| formula | symmetry | case | theory | formation energy from the elements [eV atom⁻¹] |
|---|---|---|---|---|
| Sr3LaScN4 | P-1 | - | r2SCAN | -1.18 |
| Li7Mn20O40 | P1 | - | r²SCAN+U | -1.98 |
| Sr5PtC2S2 | Cm | - | r2SCAN | -1.21 |
| TiAu2 | I4/mmm | non-spin-polarized | r2SCAN | -0.46 |
| Cu(SO2)4(AsF6)2 | P2_1/c | - | r²SCAN+rVV10 | -1.73 |
| WMn2 | P63/mmc | - | r2SCAN | 0.10 |
| Cs4LiInSn3 | Cc | - | r2SCAN | -0.38 |
| Ir2PdGe | I4/mcm | - | r2SCAN | -0.16 |